Relaxed structures from a DFT study of randomly placed Ar atoms on Co sites in CoSi2 (Fm-3m); 2.9 per 100 lattice sites, or 9% of the Co sites

They can include metastable forms, forms that only their symmetry keeps from distorting, and reference structures, such as a clean host or a free molecule. Many lattices were held, and may come from another functional. Learned potentials proposed many of the starting structures, and made any amorphous part.

A periodic cell (6 Ar, 63 Co and 138 Si atoms), relaxed in PBEsol with the lattice free:
207
Lattice="5.3724 -8.0683 8.155 -10.6882 -8.0933 -2.7812 8.0427 -8.1794 -10.9743" pbc="T T T"
Si -1.433 -14.738 -12.402
Co 2.965 -13.657 -10.912
Co -2.626 -13.58 -10.891
Co 5.447 -10.739 -10.883
Ar 0.244 -16.083 -10.633
Si 4.295 -15.057 -9.575
Si -4.049 -14.9 -9.569
Si 6.743 -12.134 -9.581
Si -1.284 -12.119 -9.531
Si 1.427 -12.088 -9.514
Si 4.113 -12.098 -9.485
Si 4.066 -9.437 -9.534
Si 6.77 -9.439 -9.527
Si -1.558 -17.797 -9.37
Si -1.542 -14.608 -9.277
Si 1.65 -17.852 -9.245
Si 1.774 -14.538 -9.232
Co -5.34 -13.562 -8.26
Co -0.005 -18.882 -8.22
Co -2.629 -16.219 -8.236
Co 0.089 -13.499 -8.211
Co -2.643 -10.833 -8.237
Co 2.73 -10.782 -8.193
Co 8.129 -10.816 -8.225
Co 5.398 -8.136 -8.187
Co 2.76 -16.23 -8.126
Co 5.401 -13.468 -8.118
Si 3.825 -17.94 -7.098
Si 6.962 -14.656 -7.028
Si 3.824 -14.577 -7.041
Si -6.695 -12.288 -6.952
Si -4.003 -14.873 -6.899
Si -3.978 -12.22 -6.927
Si -1.308 -12.155 -6.867
Si -3.943 -9.501 -6.934
Si -1.312 -9.481 -6.888
Si 1.364 -9.464 -6.851
Si 4.015 -6.787 -6.853
Si -1.343 -17.552 -6.813
Si 1.321 -17.495 -6.76
Si -1.3 -14.869 -6.814
Si 1.304 -14.844 -6.759
Si 9.332 -12.26 -6.845
Si 1.376 -12.108 -6.822
Si 4.029 -12.071 -6.815
Si 6.734 -12.085 -6.829
Si 6.669 -9.462 -6.84
Si 4.043 -9.447 -6.83
Si 4.229 -20.337 -6.564
Si 1.059 -19.955 -6.484
Co -2.645 -13.523 -5.561
Co -5.347 -10.866 -5.613
Co 0.016 -16.219 -5.494
Ar 5.322 -16.223 -5.463
Co 2.704 -13.503 -5.473
Co 8.057 -13.549 -5.469
Co 0.011 -10.804 -5.528
Co 5.395 -10.812 -5.488
Co -2.724 -8.102 -5.545
Co 2.694 -8.134 -5.52
Co 2.725 -18.935 -5.437
Co 5.575 -21.545 -5.118
Si -4.48 -7.183 -4.612
Si -3.987 -14.902 -4.255
Si -6.673 -12.326 -4.318
Si -1.353 -9.471 -4.297
Si -1.218 -6.882 -4.277
Si -1.299 -17.629 -4.192
Si -1.34 -14.861 -4.203
Si 1.316 -14.887 -4.155
Si -3.986 -12.22 -4.248
Si -1.31 -12.194 -4.212
Si 1.341 -12.133 -4.17
Si -3.969 -9.59 -4.239
Si 1.383 -9.481 -4.181
Si 4.035 -9.455 -4.167
Si 1.35 -6.821 -4.213
Si 4.022 -6.826 -4.154
Si 1.363 -4.181 -4.164
Si 1.305 -17.556 -4.109
Si 9.504 -17.459 -4.121
Si 9.455 -14.845 -4.13
Si 9.33 -12.201 -4.098
Si 4.056 -12.095 -4.143
Si 6.7 -12.113 -4.126
Si -6.521 -9.77 -4.088
Si 6.711 -9.475 -4.108
Si 1.384 -20.312 -4.027
Si 4.088 -20.252 -3.984
Si 6.879 -20.234 -3.941
Si 3.795 -14.598 -3.885
Si 6.957 -14.634 -3.875
Si 3.835 -17.805 -3.843
Si 6.991 -17.736 -3.844
Si 11.932 -15.103 -3.825
Co -8.033 -10.992 -3.013
Co -2.64 -16.266 -2.912
Co -5.326 -13.552 -2.912
Co 0.036 -13.544 -2.862
Co -5.491 -8.18 -2.898
Co 0.004 -8.139 -2.853
Co 0.043 -18.946 -2.8
Co 2.731 -16.218 -2.803
Co 8.088 -16.172 -2.756
Co 5.383 -13.529 -2.797
Co 8.049 -10.852 -2.76
Co -2.672 -10.818 -2.845
Co 2.709 -10.805 -2.827
Co 5.368 -8.137 -2.807
Co 2.634 -5.496 -2.838
Co 5.449 -18.859 -2.709
Co 10.759 -13.548 -2.702
Co -10.531 -8.061 -2.744
Si -0.953 -9.872 -1.899
Si -4.003 -14.947 -1.653
Si -1.393 -6.476 -1.745
Si -1.334 -17.599 -1.573
Si -1.309 -14.938 -1.622
Si -6.667 -12.249 -1.631
Si -4.048 -12.166 -1.591
Si -6.757 -9.659 -1.611
Si -4.115 -9.51 -1.597
Si 1.388 -17.592 -1.462
Si 1.373 -14.878 -1.493
Si -1.298 -12.269 -1.548
Si 1.447 -12.252 -1.54
Si 4.04 -12.157 -1.469
Si -9.254 -9.605 -1.503
Si 1.431 -9.469 -1.469
Si 4.04 -9.47 -1.47
Si 6.693 -9.488 -1.479
Si 1.284 -6.796 -1.452
Si 4.019 -6.806 -1.499
Si -6.217 -6.546 -1.545
Si 1.277 -4.209 -1.499
Si 1.366 -20.253 -1.407
Si 4.085 -14.887 -1.387
Si 6.719 -12.183 -1.415
Si 9.374 -12.181 -1.376
Si -1.365 -3.991 -1.366
Si 4.066 -17.521 -1.337
Si 6.769 -17.489 -1.311
Si 9.4 -14.856 -1.343
Si 12.076 -14.868 -1.302
Si 6.723 -14.839 -1.348
Si 1.128 -1.632 -1.195
Si -3.825 -7.099 -1.14
Si -4.007 -3.793 -1.065
Co -2.699 -13.565 -0.299
Co 0.017 -16.251 -0.166
Co 0.149 -10.979 -0.19
Co 2.751 -13.557 -0.119
Co 5.361 -10.832 -0.139
Co -5.378 -10.704 -0.064
Co 2.666 -8.075 -0.143
Co -0.11 -5.449 -0.091
Co 5.397 -16.188 -0.044
Co 8.047 -13.518 -0.038
Ar -1.678 -8.669 -0.002
Si -4.36 -14.546 0.805
Si -7.069 -11.779 0.842
Si -1.045 -17.874 0.916
Si -1.142 -14.703 0.873
Si -1.392 -12.251 1.049
Si -3.857 -12.049 0.982
Si 1.393 -14.865 1.143
Si 1.441 -12.277 1.183
Si 6.684 -12.185 1.233
Si 4.044 -12.148 1.218
Si 4.022 -9.492 1.162
Si 6.725 -9.519 1.154
Si 1.475 -9.394 1.192
Si 1.334 -6.759 1.241
Si 3.988 -6.781 1.179
Si 1.278 -4.109 1.241
Si 4.049 -14.856 1.258
Si 6.726 -14.851 1.313
Si 9.399 -12.212 1.3
Si -4.014 -9.439 1.398
Si -1.259 -6.505 1.515
Si -0.657 -10.155 1.83
Ar -2.757 -16.342 2.289
Co -0.217 -13.582 2.514
Co 5.348 -8.2 2.509
Co 5.338 -13.494 2.627
Co 8.032 -10.865 2.615
Co 2.707 -10.767 2.607
Co 2.653 -5.371 2.617
Ar -5.893 -13.023 2.722
Co -2.738 -10.928 2.683
Co 0.034 -8.012 2.76
Si 0.684 -11.445 3.334
Si 6.395 -9.803 3.638
Si 3.927 -6.907 3.737
Si 4.202 -11.981 3.819
Si -1.125 -9.609 3.976
Si 3.971 -9.401 4
Si 1.408 -6.676 4.101
Si -1.449 -14.666 4.187
Si -1.361 -12.187 4.242
Si 1.479 -9.289 4.155
Si -3.856 -14.559 4.259
Ar 1.827 -13.299 4.816
Co 5.322 -10.767 5.362
Co 2.822 -7.957 5.467
Co 0.053 -10.669 5.561
Si 4.059 -9.408 6.798

A periodic cell (6 Ar, 63 Co and 138 Si atoms), relaxed in PBEsol with the lattice free:
207
Lattice="8.0758 8.0602 -5.3978 -10.7942 8.095 -2.6865 -0.0129 8.124 13.5714" pbc="T T T"
Si -1.204 14.979 -6.854
Si 1.501 12.21 -6.485
Co 0.073 10.741 -5.409
Co -5.384 10.962 -4.949
Si -3.576 14.757 -4.422
Si 3.942 6.792 -4.125
Si 6.511 6.89 -4.135
Si -3.693 9.727 -4.133
Si -1.21 9.393 -3.966
Si 3.972 9.478 -3.991
Si 6.684 9.457 -4.022
Si -1.24 14.852 -3.995
Si 1.376 9.408 -3.944
Si -1.128 12.044 -3.871
Si 1.402 12.155 -3.939
Si 4.047 12.156 -3.941
Si 1.361 14.908 -3.885
Si -6.987 12.134 -3.741
Si -3.968 12.295 -3.677
Co 5.284 8.138 -2.71
Co 2.684 10.795 -2.654
Ar -5.561 14.381 -2.699
Co -2.716 16.141 -2.717
Co 0.012 8.038 -2.636
Co -8.313 10.697 -2.586
Co -2.516 10.788 -2.613
Co 0.034 13.503 -2.645
Co 2.677 5.472 -2.505
Ar -5.391 8.473 -2.377
Si 3.595 7.214 -1.614
Si -1.358 17.51 -1.357
Si -4.066 17.577 -1.378
Si -1.408 4.03 -1.295
Si -1.358 6.728 -1.317
Si -1.218 9.418 -1.263
Si 6.673 9.414 -1.304
Si 1.316 9.503 -1.306
Si 4.021 9.561 -1.255
Si -6.889 12.18 -1.289
Si -3.982 12.207 -1.288
Si 1.362 12.153 -1.277
Si 4.033 12.165 -1.303
Si -1.275 14.839 -1.328
Si 1.386 14.843 -1.292
Si 1.235 4.043 -1.193
Si 1.212 6.758 -1.177
Si -9.624 9.42 -1.231
Si -1.277 12.192 -1.235
Si -4.084 4.109 -1.133
Si -6.888 6.569 -1.059
Si -3.841 6.571 -1.071
Si -7.109 9.793 -0.973
Si -3.679 9.801 -0.981
Si -3.741 15.116 -1.041
Co -2.755 2.679 0.025
Co -8.065 8.124 0.042
Co -2.69 8.129 0.037
Co 5.374 10.806 0.045
Co -5.406 10.896 0.003
Co -2.703 13.53 0.046
Co 2.702 13.487 0.028
Co -5.429 16.198 0.028
Co -0.005 16.172 0.005
Co -2.711 18.862 -0.03
Co -0.101 5.38 0.074
Co 2.564 8.197 0.089
Co 0.008 10.83 0.065
Co -5.368 5.57 0.196
Si 1.334 14.794 1.346
Si -4.042 17.526 1.252
Si -1.381 17.49 1.307
Si 1.337 17.479 1.293
Si -1.414 20.173 1.334
Si -1.411 4.051 1.428
Si -1.389 6.775 1.436
Si 1.188 6.773 1.385
Si -9.459 9.482 1.397
Si -1.339 9.473 1.405
Si 1.272 9.512 1.443
Si 4.021 9.54 1.354
Si -1.356 12.147 1.396
Si -9.495 12.159 1.399
Si -6.795 12.167 1.392
Si -4.031 12.16 1.403
Si 1.368 12.155 1.37
Si 4.039 12.167 1.377
Si 6.725 12.155 1.356
Si -6.732 14.841 1.393
Si -4.118 14.824 1.373
Si -1.298 14.818 1.362
Si 4.045 14.809 1.351
Si 1.228 4.063 1.454
Si -3.989 6.834 1.51
Si -6.707 9.485 1.46
Si -4.062 9.486 1.456
Si 3.63 7.103 1.697
Co 2.642 5.443 2.719
Co -8.11 10.805 2.708
Co -2.696 10.81 2.731
Co 2.69 10.81 2.725
Co -5.418 13.455 2.738
Co 0.008 13.464 2.712
Co 5.403 13.51 2.713
Co -2.711 16.115 2.677
Co 2.675 16.131 2.701
Co -0.068 18.82 2.721
Co -2.705 21.584 2.745
Co -0.08 2.698 2.773
Co -2.701 5.422 2.77
Co -0.045 8.118 2.755
Co -5.368 8.159 2.764
Si -3.833 17.725 3.685
Si -7.082 14.508 3.792
Si -3.743 14.507 3.8
Si 1.041 17.188 3.761
Si 1.318 9.447 4.039
Si 4.036 9.452 3.987
Si -9.468 12.141 4.045
Si 1.325 12.109 4.035
Si 4.043 12.162 3.986
Si 6.768 12.163 3.987
Si -1.466 20.155 4.02
Si -4.047 20.283 4.006
Si -1.368 4.082 4.111
Si -4.035 6.774 4.113
Si -1.363 6.76 4.089
Si 1.285 6.772 4.086
Si -6.769 9.442 4.065
Si -4.006 9.441 4.086
Si -1.38 9.45 4.082
Si -6.751 12.044 4.062
Si -4.058 12.056 4.076
Si -1.342 12.131 4.062
Si 1.351 14.739 4.06
Si 4.023 14.747 4.067
Si -1.279 14.791 4.062
Si 6.722 14.826 4.081
Si -1.393 17.417 4.052
Ar -5.445 16.062 5.004
Ar 2.601 18.623 5.197
Co 5.442 10.813 5.306
Co -0.015 5.431 5.43
Co -2.684 8.101 5.434
Co 2.687 8.099 5.434
Co -5.398 10.754 5.402
Co -0.031 10.787 5.419
Co -8.124 13.485 5.418
Co -2.678 13.499 5.444
Co 2.656 13.479 5.418
Co -0.014 16.15 5.449
Co -2.803 18.646 5.386
Co 5.344 16.162 5.469
Co 0.125 21.554 5.481
Co -2.753 24.17 5.499
Si -5.149 19.223 6.064
Si 3.717 9.848 6.399
Si -0.846 19.786 6.395
Si 4.123 12.233 6.538
Si 1.195 12.226 6.604
Si -4.062 9.414 6.701
Si 1.229 9.382 6.654
Si -6.797 12.021 6.656
Si -4.017 12.036 6.673
Si 1.252 6.747 6.78
Si -1.35 6.784 6.788
Si -1.374 9.433 6.764
Si -1.364 12.108 6.792
Si -9.476 14.788 6.779
Si 1.342 14.77 6.798
Si 3.995 14.784 6.782
Si 6.695 14.78 6.786
Si -1.383 17.383 6.845
Si -6.945 14.607 6.939
Si -1.291 14.766 6.855
Si -3.815 14.652 6.993
Si 1.106 17.26 7.043
Si 4.224 17.311 7.049
Si -3.886 17.438 7.064
Si -6.214 17.375 7.264
Ar -2.893 20.74 7.266
Co -5.398 13.361 7.973
Co -2.708 10.755 8.138
Co 2.654 16.183 8.135
Co 0.055 8.165 8.172
Co 0.035 13.424 8.206
Co 5.283 13.388 8.172
Co -7.98 16.237 8.158
Co -2.645 16.131 8.345
Ar 2.722 11.105 8.861
Si -3.783 9.13 9.189
Si -6.995 12.338 9.169
Si -3.862 12.312 9.237
Si -6.639 14.77 9.425
Si -7.083 17.852 9.448
Si -1.354 9.458 9.523
Si -1.404 12.096 9.535
Si -9.427 14.833 9.492
Si -4.124 14.755 9.475
Si 1.328 14.903 9.545
Si -1.322 14.771 9.623
Si 1.107 9.202 9.799
Si 1.02 12.472 9.936
Si 4.647 12.767 10.264
Co -0.063 10.79 10.936
Co -2.846 13.45 10.901
Si -1.369 9.439 12.269
Si 1.224 9.406 12.302

A periodic cell (6 Ar, 63 Co and 138 Si atoms), relaxed in PBEsol with the lattice free:
207
Lattice="10.8483 -2.7311 8.0646 2.6815 13.5487 0.0051 -5.3911 2.7207 13.3935" pbc="T T T"
Co 0.04 0.024 0.037
Si 1.149 1.631 1.123
Si 3.793 11.962 1.144
Si 1.353 4.148 1.304
Si 1.345 6.789 1.339
Si 1.396 9.365 1.395
Co 2.704 5.436 2.646
Co -0.009 2.739 2.673
Co 2.644 10.829 2.669
Ar 2.649 0.048 2.793
Si 1.349 4.153 3.928
Si 4.041 6.767 3.928
Si 3.94 9.376 3.919
Si -1.439 1.377 3.951
Si 4.039 4.12 3.971
Si 6.682 6.716 3.971
Si 1.295 6.781 3.976
Si 1.27 9.465 4.021
Si 7.125 11.76 3.958
Si 1.208 12.195 3.999
Si 4.346 1.649 4.239
Si 1.039 1.665 4.247
Si 6.524 9.266 4.23
Si 3.669 11.949 4.239
Si 8.71 10.236 5.047
Co 5.439 0.039 5.287
Co -0.024 5.4 5.347
Co 5.393 5.371 5.342
Co 2.648 8.085 5.343
Co -0.058 10.844 5.337
Co 5.211 10.811 5.276
Co 2.699 2.671 5.37
Co 2.648 13.584 5.369
Co 8.084 8.066 5.513
Si 6.485 12.358 6.339
Si 7.159 -0.934 6.425
Si -1.622 4.328 6.446
Si 1.575 4.306 6.421
Si 3.736 6.454 6.379
Si -1.633 1.127 6.455
Si 1.642 1.059 6.505
Si 7.017 6.408 6.473
Si 3.724 9.673 6.463
Si 6.827 1.441 6.73
Si 9.563 1.411 6.701
Si 4.132 3.979 6.711
Si 6.792 3.984 6.699
Si 9.506 4.003 6.739
Si 1.237 6.83 6.691
Si -1.391 6.853 6.662
Si 1.24 9.488 6.691
Si 6.892 9.878 6.672
Si 1.299 12.124 6.717
Si 4.159 1.336 6.768
Si 9.598 6.667 6.836
Si 3.956 12.174 6.773
Si 9.704 9.191 6.875
Ar 5.339 7.896 7.797
Ar 0.023 2.715 7.977
Co 2.681 5.373 8.01
Co -0.041 8.142 8.022
Co -0.024 13.558 8.026
Co 2.724 -0.075 8.08
Co 8.236 0.104 8.066
Co 5.444 2.687 8.055
Co 10.875 2.733 8.066
Co 8.127 5.378 8.074
Co 10.983 7.953 8.138
Co 2.717 10.81 8.099
Ar 8.418 11.602 8.1
Si 1.274 6.82 9.343
Si 9.522 -1.363 9.369
Si 4.154 1.336 9.412
Si 6.812 1.431 9.402
Si 9.536 1.431 9.404
Si 4.133 3.989 9.377
Si 6.795 4.005 9.41
Si 9.506 4.038 9.41
Si 9.519 6.728 9.445
Si -1.371 6.839 9.366
Si 9.613 9.293 9.422
Si -1.361 9.488 9.365
Si 1.312 9.454 9.371
Si 12.152 9.469 9.435
Si -1.307 12.189 9.359
Si 1.317 12.169 9.364
Si 6.531 9.801 9.537
Si 3.943 12.18 9.539
Si 1.598 1.148 9.599
Si -1.59 4.335 9.563
Si 1.591 4.29 9.621
Si 3.823 6.49 9.588
Si 6.98 6.537 9.583
Si 4.065 9.686 9.638
Si 1.054 14.74 9.567
Si 7.147 -0.975 9.729
Si 6.45 12.233 9.76
Co 2.721 8.066 10.644
Co 7.992 8.239 10.601
Co 2.716 2.71 10.704
Co 8.143 2.718 10.744
Co -2.723 2.771 10.657
Co 0 5.396 10.692
Co 5.423 5.406 10.69
Co -2.685 8.131 10.71
Co -0.013 10.837 10.683
Co 10.788 10.832 10.694
Co 2.596 13.699 10.679
Co 5.475 0.033 10.765
Co 10.808 5.399 10.757
Co 5.155 11.04 11.314
Si 9.452 1.35 12.015
Si -4.033 4.109 11.996
Si -1.338 6.794 12.038
Si 1.315 9.433 11.979
Si -1.335 9.471 12.029
Si 1.247 12.209 11.993
Si -1.333 14.95 12.028
Si 4.105 1.413 12.083
Si 6.788 1.396 12.093
Si -1.41 1.456 12.109
Si 1.352 1.483 12.102
Si -1.357 4.077 12.056
Si 1.349 4.087 12.132
Si 4.086 4.054 12.088
Si 6.78 4.061 12.073
Si 9.479 4.061 12.08
Si 4.067 6.683 12.102
Si 6.775 6.742 12.09
Si 1.362 6.76 12.053
Si 9.432 6.794 12.054
Si 3.968 9.245 12.081
Si 6.723 9.465 12.092
Si 9.427 9.47 12.074
Si -1.332 12.184 12.068
Si 6.906 12.311 12.146
Si 9.461 12.156 12.151
Si 3.706 12.57 12.175
Co 2.63 10.794 13.268
Co 8.113 -0.011 13.446
Co 5.437 2.735 13.413
Co -2.69 5.442 13.405
Co 2.714 5.406 13.422
Co 8.132 5.422 13.384
Co 5.427 8.005 13.415
Co 0.028 8.12 13.361
Co -2.636 10.805 13.411
Co -0.019 13.619 13.429
Co 5.418 13.65 13.396
Co -0.062 2.741 13.46
Co 8.136 10.805 13.457
Si 4.949 11.292 13.625
Si -1.122 4.354 14.545
Si 6.963 9.209 14.535
Si 3.908 9.291 14.535
Si 1.2 12.072 14.524
Si 6.907 12.394 14.594
Si 4.109 1.422 14.739
Si 1.448 1.493 14.65
Si 4.105 4.081 14.743
Si 6.78 4.069 14.735
Si 1.396 6.804 14.726
Si 9.452 6.76 14.746
Si -1.327 6.86 14.709
Si 1.337 9.446 14.693
Si -1.313 9.462 14.698
Si -1.359 12.15 14.729
Si 6.713 1.366 14.76
Si 1.424 4.088 14.761
Si 4.075 6.69 14.779
Si 6.788 6.678 14.768
Si 9.5 9.444 14.768
Si 9.432 12.188 14.798
Si 1.724 14.516 14.806
Ar 3.668 12.316 15.891
Co 5.385 -0.014 16.125
Co 2.76 2.719 16.068
Co 8.135 2.713 16.074
Co 5.442 5.392 16.102
Co 0.029 5.474 16.06
Co 8.114 8.106 16.102
Co 2.765 8.176 16.094
Co 0.057 10.844 16.052
Ar 5.559 10.727 16.572
Si 4.12 1.448 17.448
Si 6.734 1.389 17.401
Si 1.523 1.491 17.409
Si 1.475 4.145 17.378
Si 4.118 4.064 17.441
Si 6.799 4.063 17.436
Si 4.125 6.714 17.427
Si 6.79 6.669 17.441
Si 1.408 6.774 17.399
Si 9.458 12.174 17.422
Si 7.118 9.13 17.772
Si 3.792 9.177 17.777
Si 7.041 12.491 17.792
Co 5.467 2.734 18.773
Co 2.763 5.431 18.751
Co 5.464 8.081 18.807
Co 8.175 10.82 18.812
Co 5.438 13.581 18.902
Si 6.817 4.084 20.105
Si 6.847 6.741 20.138
Si 4.211 1.399 20.161
Si 6.873 9.401 20.202
Si 6.846 12.146 20.231
